Calculated properties

* third transition state in the aqueous cleavage of the Si-Si bond of SiH(OSiH3)(SiH3)-SiH3 (a cluster model of silicon's native oxide) by water (helped by NH3), 3 further explicit waters, etchant at 1 mol/L, associative path; at this point: H transfer: B3LYP-D4/C-PCM silicon–silicon separation along the bond to the leaving group 3.986 Å, magnitude of the imaginary frequency ν‡ 974 cm⁻¹
* monoclinic HfO2, scandium–hydrogen defect pair (Sc(Hf)–H(i)), charge -1, spin 1/2, about C1 symmetry, nucleus: Hf with 7 O at 2.08 to 2.24 Å, 3.34 Å from the atom with the most spin: DFT-HSE06 (remark: hardly checked against measurements for such a metal; this charge is never the stable one; the orbital term is left out, and may be large; the isotropic part lacks core polarization) ¹⁷⁷Hf HFC principal value Aii (lowest in magnitude) -4.54 MHz, hafnium-177 hyperfine interaction tensor eigenvalue with the middle absolute value -17.9 MHz, principal component of A(¹⁷⁷Hf) with the largest absolute value -18.4 MHz
* bare MgO(100), ordered monolayer of the thiol C12H26S (R-SH → RS* + H*, R = dodecyl, H* on a surface anion), 4.55 molecules per nm², 2 per cell: optB88-vdW on rev-vdW-DF2 geometries (remark: this kind of calculation missed its lab check; such changes were mostly too negative; protons moved, so the layer isn't quite the equation's product) change in work function after coating, taken as the vacuum-level step with band bending neglected 0.53 eV
* hafnon (HfSiO4), lanthanum–hydrogen defect pair (La(Hf)–H(i)), charge +1, spin 1/2, about C1 symmetry, nucleus: O with 1 Si at 1.60 Å, 1 Hf at 2.12 Å and 1 La at 2.40 Å, 2.41 Å from the atom with the most spin: DFT-HSE06 (remark: the defect's images may have set the spin's place) isotropic ¹⁷O HFCC -5.62 MHz, A_dip(¹⁷O) (A∥ = A_iso + 2A_dip) -14.6 MHz, e²qQ/h for ¹⁷O 3.45 MHz, EFG asymmetry parameter η 0.66, net unpaired spin inside the atomic Voronoi polyhedron 0.079 electrons, l = 0 projected spin population in the atom's PAW sphere 0.001 electrons
* Ga2O3(s) (C2/m), etch reaction 1/2 Ga2O3(s) + 3 HCl(g) + 2 THF(g) → GaCl3(THF)2(g) + 1.5 H2O(g): r²SCAN+rVV10 overall reaction energy per atom removed -1.78 eV
* zinc-blende GaAs (F-43m, No. 216), arsenic–vacancy defect pair (As(Ga)–V(Ga)), charge 0, spin 1/2, about C1 symmetry, nucleus: As with 4 Ga at 2.45 to 2.48 Å, 4.05 Å from the atom with the most spin: DFT-HSE06 (remark: probably depends on the cell's size; the isotropic part lacks core polarization; in a test radical the isotropic part was over 25% off the all-electron value) ⁷⁵As isotropic hyperfine coupling constant a_iso 21.1 MHz, ⁷⁵As dipolar hyperfine coupling A_dip (A∥ = A_iso + 2A_dip) 19.5 MHz
* bare Al(111) surface, ordered monolayer of the carboxylic acid C13H23F3O2 (R-COOH → RCOO* + ½ H2, R = 12,12,12-trifluorododecyl), 4.84 molecules/nm², 1 per cell: rev-vdW-DF2 (remark: this kind of calculation missed its lab check; such changes were mostly too negative; a thicker slab binds a little more weakly) work function change upon coating -0.09 eV
* TaN (P-6m2, No. 187), vacancy-mediated iridium diffusion, substituting for Ta, as a complex with a vacant Ta site: DFT-r2SCAN (remark: not checked against measurements; activation energies built on it missed their lab check) migration energy in the (001) plane 3.91 eV, upper-bound activation energy for migration in three dimensions 4.84 eV, energy of the highest solute–vacancy exchange transition state above the lowest-energy solute–vacancy pair 3.59 eV
* ordered Mg0.125Zn0.875Se (F-43m, No. 216), carbon-for-zinc substitution, ordered alloy, 24g site, CN = 4 (Se), mean bond 2.46 Å: DFT-HSE06 (remark: the host's gap may be too narrow) double donor level (+/2+) above Ev 0.86 eV, double donor level (+/2+) below Ec 1.64 eV, donor level (0/+) above Ev 1.56 eV, donor level (0/+) below Ec 0.93 eV, acceptor level (−/0) above Ev 1.85 eV, acceptor level (−/0) below Ec 0.64 eV
* LuPdGe (Imm2, No. 44), r²SCAN geometry, a < c < b setting: LAK G/A (ballistic) across (111) 0.369 ×10¹⁵ S/m²
* a-SiO2-coated a-InGaZnO4 (model structure 2), Si atom (bonded to 3 O at 1.59 Å and 1 Cl at 2.12 Å; bonded to the added Cl; 1.8 Å into the amorphous SiO2 from the interface) at an O vacancy with added Cl (charge +1; 0.4 Å into the amorphous SiO2 from the interface) in a stack: HSE06 ΔSCF (remark: atoms' shifts narrowly missed their lab check; one small model of the interface; includes a wider rearrangement of the stack; the frozen core made Si's shifts 12% too large in test molecules) Si 2p core-level shift relative to the same atom in the defect-free structure 0.85 eV
* O vacancy near the interface of orthorhombic Hf0.5Zr0.5O2(100) on amorphous SiO2, in o-Hf0.5Zr0.5O2, 0.3 Å away from interface 2: TASK (remark: one site in one model; the defect moves or rebonds away from this site; the same calculation in HSE06 missed its lab check) thermodynamic transition level (+2/0) with respect to the valence band maximum of orthorhombic Hf0.5Zr0.5O2 3.43 eV
* InGaZnO4, O primary knock-on atom (PKA), Ga/Zn-ordered layered cell with b shortest and c longest, coordinated by 2 Ga and 2 Zn, 182-atom cell at 0 K, launched roughly opposite one of its bonds (≈3° off), 62° off the closest bond direction, 102° to c, missing the O atom 4.2 Å downrange by 1.0 Å, one MD trajectory at 15.7 eV recoil energy: r²SCAN molecular dynamics (remark: may be off, as a trajectory didn't conserve energy well; may depend on the k-points and the cell's size) potential energy relative to the perfect crystal at 2.45 fs 0.73 eV, potential energy relative to the perfect crystal at 4.09 fs 1.57 eV, potential energy relative to the perfect crystal at 5.75 fs 2.39 eV, potential energy relative to the perfect crystal at 8.34 fs 3.36 eV, potential energy relative to the perfect crystal at 12.9 fs 4.82 eV, potential energy relative to the perfect crystal at 18.87 fs 7.43 eV
* Ni solute at the bcc Mo Σ17(530)[001] STGB, boundary loaded with 1.15 solute atoms per nm²: RPBE (remark: the same calculation in r2SCAN missed its lab check) minimum segregation energy over all sites, relative to the most stable bulk Mo site (negative if bound) -1.11 eV
* decomposition of adsorbed CHCCCHCO to adsorbed CHCCCH and adsorbed CO on the Rh(100) surface: rev-vdW-DF2 (remark: not checked against measurements) reaction energy for separately adsorbed reactants and products -0.84 eV
* the aqueous equilibrium [Hf(OH)6]²⁻ + C6H6O ⇌ [Hf(C6H5O)(OH)5]²⁻ + H2O, ligand, in any protonation state: phenolate: PBE0-D3(BJ)/SMD//B3LYP-D4 with no outer waters (remark: not checked against measurements, and ωB97M-V/SMD's mean absolute error on binding constants is 9.3 log units) common logarithm of the reaction equilibrium constant at 25 °C 3.1